CaScSe$_{2}$ in R$\bar{3}$m, (10$\bar{1}$0) facet, d$_{slab}$ = 5.7 Å; DFT (LDA); work function φ 3.58 eV
LaGa$_{6}$ in P4/nbm; rMS-RPBEl; DOS within ~0.4 eV of E$_{F}$ 0.250 states/eV per atom
CaNbRh2, (110) film, about 9 Å thick (on the ordered crystal's own axes), with Sr for the outermost Ca; HISS; calculated band gap 0.00 eV
Ta$_{2}$Fe$_{3}$Co in P6$_{3}$/mmc, (10$\bar{1}$0) facet, d$_{slab}$ = 8.1 Å; DFT-PBEsol; magnetic moment 0.73 μB/atom